* bare α-Al2O3(0001), surface Al atom (bonded to 3 O, and to N of the adsorbate; 0.4 Å above the adsorbate-free surface's top heavy atom; one of 3 alike) beside intact adsorbed Al(NMe2)3, coverage 0.73 per nm²: r²SCAN on r²SCAN+rVV10 geometries (remark: partly dissociated, with a bond stretched by over 18%) net Bader charge of the aluminum atom in the ground state 2.46 e, Bader charge on Al in the core-hole state, including the charge of the hole 2.89 e
* bare (10-10) face of AlN, surface Al atom (bonded to 3 N, and to Xe of the adsorbate; 0.1 Å below the adsorbate-free surface's top heavy atom) beside reacted XeF2 (split into Xe (on Al) and 2 × F (on Al)), coverage 1.08 per nm²: r²SCAN on r²SCAN+rVV10 geometries (remark: other products may be lower) net Bader charge of the aluminum atom in the ground state 2.36 e, Bader charge on Al in the core-hole state, including the charge of the hole 2.52 e